Calculated properties

Crystal & Symmetry & Theory & Volume [Å³/atom] \\
\hline
BiSr2PoO6 & P21/c, #14 & r²SCAN & 15.7 \\
Pd6Ni2W & C2/m, #12 & r²SCAN & 14.0 \\
SnIn4Mg & P-6m2, #187 & r²SCAN & 25.5 \\
Al6Au2Ca2Si3 & I4mm, #107 & r²SCAN & 18.9 \\